DFT results

Compound, Space group, Theory, Reflectance at 589 nm [%], Refractive index at 589 nm, Extinction coefficient at 589 nm, Refractive index at 193 nm, Extinction coefficient at 193 nm
trigonal GaIn2Sc9N3, "P-3m1, #164", DFT (PBEsol), 52.96, 4.248, 2.929, 1.137, 2.034